r2SCAN gives Ta (Im-3m) (in shear on (112) along [-1-11], other stresses relaxed) a minimum acoustic wave modulus ρv_min² (10.5% shear strain) of 28.9 GPa and a minimum acoustic wave modulus ρv_min² (14% shear strain) of 15.1 GPa.

r2SCAN gives Cu (Fm-3m) (under a constant hydrostatic tension of 2 GPa, in tension along [100], other stresses relaxed, stress and strain counted from the hydrostatic state) (remark: past the first instability in r2SCAN) a minimum eigenvalue of the acoustic tensor at 12.5% tensile strain of -6.6 GPa, a minimum eigenvalue of the acoustic tensor at 15% tensile strain of -11.0 GPa, a minimum eigenvalue of the acoustic tensor at 22.5% tensile strain of -21.2 GPa and a minimum eigenvalue of the acoustic tensor at 30% tensile strain of -26.1 GPa.

r2SCAN predicts that silicon carbide (P6<sub>3</sub>mc) (4H phase, sheared along [2-1-10] on (0001), remaining stresses zero) has a minimum acoustic wave modulus ρv_min² (28% shear strain) of 39.2 GPa.

r2SCAN gives GaAs (F-43m) (in tension along [111], other stresses relaxed) a minimum eigenvalue of the acoustic tensor at 15% tensile strain of 3.6 GPa.

r2SCAN gives ruthenium aluminide (Pm-3m) (sheared along [001] on the (110) plane with hydrostatic pressure held at 8 GPa, remaining stresses relaxed, stress and strain referenced to the hydrostatically compressed crystal) (remark: run without spin, though a magnetic state lies lower at the highest stress; past the first instability in r2SCAN) a minimum acoustic wave modulus ρv_min² (21% shear strain) of 18.9 GPa.

r2SCAN gives ruthenium (P6<sub>3</sub>/mmc) (stretched along [0001] with all other stress components relaxed to a constant 2 GPa hydrostatic tension, stress and strain in excess of their hydrostatic values) (remark: past the first instability in r2SCAN) a minimum eigenvalue of the acoustic tensor at 7.5% tensile strain of 119.7 GPa, a minimum eigenvalue of the acoustic tensor at 10% tensile strain of 96.7 GPa and a minimum eigenvalue of the acoustic tensor at 15% tensile strain of 36.6 GPa.

r2SCAN gives cobalt disilicide (Fm-3m) (fluorite, under uniaxial compressive stress in the [110] direction) a smallest eigenvalue ρv² of the acoustic tensor under 4% compressive strain of 31.2 GPa.

r2SCAN predicts that iridium (Fm-3m) (under uniaxial compression along [100], all other stress components relaxed) has a smallest eigenvalue ρv² of the acoustic tensor under 8% compressive strain of 142.7 GPa.